We ran r²SCAN+rVV10 on Ba2AgO2Cl (space group R-3m) and found that its unsigned quadrupole coupling constant (QCC) of Cl is 0.149 MHz and its highest-frequency Cl NQR line is 0.074 MHz.
We ran DFT (r2SCAN) on AgSiBO4 (space group I-4) and found that its energy spacing of the two uppermost valence bands is 0.55 eV.
When C8H12BClN4Se2Zn (space group P-1) is calculated with r²SCAN+rVV10, the Vzz at the Zn nucleus is 7.72 ×10²¹ V/m², the ηQ(Zn) is 0.21, the unsigned quadrupole coupling constant (QCC) of Zn is 22.8 MHz, the highest-frequency Zn NQR line is 6.78 MHz, the Vzz at the B nucleus is -1.41 ×10²¹ V/m² and the ηQ(B) is 0.76.
When Sr3In4Bi4 (space group Immm) is calculated with r²SCAN+rVV10, the centroid of the occupied Bi 6p PDOS (EF = 0) is -2.42 eV.